Simulation summary

MACE-MPA-0 (machine-learned potential) predicts that In2Al3O8 in C2/m has an elastic Debye temperature of 491.5 K. r2SCAN gives Rb4NaAgLi2Te4 in I-42m an elastic Debye temperature of 162.8 K. r2SCAN gives ordered Ba0.5Sr0.5Al2O4 in P1 an elastic Debye temperature of 466.0 K. PBEsol predicts that LaSn in P21/m has an elastic Debye temperature of 229.1 K. MACE-MPA-0 (machine-learned potential) predicts that ordered Sr0.75Ca0.25PdP in Pmm2 has an elastic Debye temperature of 293.2 K. MACE-MPA-0 (machine-learned potential) predicts that In4Hf3O12 in P1 has an elastic Debye temperature of 412.6 K. PBEsol gives Cd3ZnHg2O6 in C2/m an elastic Debye temperature of 210.4 K. SevenNet-l3i5 (machine-learned potential) gives Sc3AgRh2Ge3 in Amm2 an elastic Debye temperature of 304.4 K. PBEsol gives ScTaO4 (scandium orthotantalate) in P21 an elastic Debye temperature of 550.1 K. HSEsol gives Y4BSe3 in Cmmm an elastic Debye temperature of 379.2 K. r2SCAN predicts that CuAgAl2S3Te in P1 has an elastic Debye temperature of 294.9 K. MACE-MPA-0 (machine-learned potential) gives PbBiAsO5 in P-1 an elastic Debye temperature of 214.9 K. PBEsol gives YAgSe2 in P-3m1 an elastic Debye temperature of 218.9 K. PET-OMat-S (machine-learned potential) gives CoPtB2 in C2/m an elastic Debye temperature of 306.1 K. PBEsol gives Sc2InN in Cmcm an elastic Debye temperature of 475.0 K. PBEsol predicts that BaIn2Te4 in P4/nbm has an elastic Debye temperature of 150.2 K. PBEsol gives ZrPd2Cu in I4/mmm an elastic Debye temperature of 351.4 K. r2SCAN predicts that Ag4Hg2SeSI4 in Cm has an elastic Debye temperature of 103.7 K. MACE-MPA-0 (machine-learned potential) gives ordered SrPbSTe0.75Se0.25 in R3m an elastic Debye temperature of 202.5 K. PBEsol gives Ba2CN2Br2 in C2/m an elastic Debye temperature of 180.4 K. PET-OMat-S+D3(BJ) (machine-learned potential) gives Al4Se4TeS in Pmm2 an elastic Debye temperature of 256.1 K. EAM (force field) gives Co3Cu5 in P2/m an elastic Debye temperature of 377.6 K. HSE06 gives BaSr5N3H3 in P31m an elastic Debye temperature of 274.6 K. r2SCAN predicts that Rb6TeSF2 in Fm-3m has an elastic Debye temperature of 196.6 K.